DFT results

- bare (111) face of copper, reaction RuO4 → RuO3* + O* at a full inhibitor layer of aniline (bound by aniline → C6H6N* + ½ H2; 5.4 per nm²), less one molecule per cell,, surface cell area 1.48 nm²: rev-vdW-DF2//r2SCAN+rVV10 (remark: not checked against measurements; from a constrained structure, not a true saddle; the top may be a constrained point on the way into the layer) transition-state energy relative to the separated reactants 0.56 eV, transition-state energy difference between the inhibited and uninhibited surfaces (inhibited − uninhibited, each at its best site) 2.35 eV